Compound & Space group & System & Method & Elastic strain energy [meV atom⁻¹] & Stress along the uniaxial loading direction (positive for tension) [GPa] \\
\hline
hafnium nitride (Hf4N) & Pm-3m, cubic & -2.25% uniaxial strain along [001], other dimensions held & PET-OMat-S (machine-learned potential) & 6.771 & -5.483 \\